Simulation summary

| Compound | Space group | System | Theory | Remark | ΔE_sub [eV] |
|---|---|---|---|---|---|
| NiCo3Si8 | Pmmm | substitutional arsenic impurity at the silicon site (next to 4 Co), substitution level 1/16 | PBE | - | 0.9 |
| TiPtSTe3 | Pm | Se substituting for Te (site 2 of 3), 1 in 12 | PET-OMat-S (machine-learned potential) | doubtful: it includes the strain energy of another functional's geometry | 0.0 |
| stishovite (SiO2) | P42/mnm | N substituting for O, 1 in 16 | PBE | doubtful: it includes the strain energy of another functional's geometry | 4.1 |
| MoPt2-type Pt2W | - | substitutional niobium impurity at the tungsten site, substitution level 1/9 | PET-OMAD-S (machine-learned potential) | - | -1.2 |
| CaSi2 | C2/m | Y substituting for Ca, 1 in 12 | PET-OMat-S (machine-learned potential) | - | -0.3 |
| cotunnite-type CaH2 | - | substitutional copper impurity at the calcium site, substitution level 1/8 | optB86b-vdW | doubtful: it includes the strain energy of another functional's geometry | 3.6 |
| CdAgSb | F-43m | substitutional tin impurity at the antimony site, substitution level 1/8 | PET-MAD-S 1.6 (machine-learned potential) | - | 0.1 |
| HfSiC2 | R3m | substitutional aluminum impurity at the silicon site, substitution level 1/7 | WC | doubtful: it includes the strain energy of another functional's geometry | 0.8 |